DFT results

| Crystal | Space group | Theory | Elongation of the Wulff shape | Flatness of the equilibrium crystal habit | Surface area fraction of the dominant form on the equilibrium crystal shape [%] | Mean surface energy of the equilibrium morphology [J m-2] | Energy of formation for a particle 5 nanometres in size [eV atom⁻¹] | Wulff crystal sphericity |
|---|---|---|---|---|---|---|---|---|
| LaFe2Ge2 | I4/mmm | DFT (r2SCAN) | 1 | 1.22 | 47 | 1.16 | -0.270 | 0.94 |
| GaY₃N | Pm3̄m, no. 221 | DFT (r2SCAN) | 1 | 1 | 53 | 1.251 | -0.913 | 0.94 |